First-principles data

rev-vdW-DF2 predicts that the reaction Cu(Me-amd)* + H* → Cu* + HMe-amd* on Al/Cu-terminated θ-CuAl2(101) (HMe-amd: N,N'-dimethylacetamidine, Me-amd: N,N'-dimethylacetamidinate) has a TS Cu···N distance (bond cleavage) of 2.12 Å, a transition-state N–H distance for the bond being formed of 1.40 Å, an absolute value of the transition-state imaginary frequency, frozen slab of 1255 1/cm, a q$_{Bader}$(ads) at the TS of -1.15 e and a ZPE correction to the forward barrier of -0.06 eV.
rev-vdW-DF2 gives the reaction CuO(iPr-amd)* → CuO* + iPr-amd* on Cu(111) (iPr-amd: N,N'-diisopropylacetamidinate) (remark: the saddle has no imaginary mode on a rigid slab) a TS Cu···N distance (bond cleavage) of 3.08 Å, a q$_{Bader}$(ads) at the TS of -1.05 e and a ZPE correction to the forward barrier of -0.05 eV.